DFT results

1. ZnCuPt2 [R-3m], neutral missing copper atom, 36 atoms per supercell, pure elements as reference: DFT (r2SCAN) formation enthalpy 0.91 eV
2. Ti3Si2 [P4/mbm], neutral nitrogen at an interstitial site, 30-atom host supercell, Ti-rich regime: SevenNet-l3i5 (machine-learned potential) formation enthalpy -2.90 eV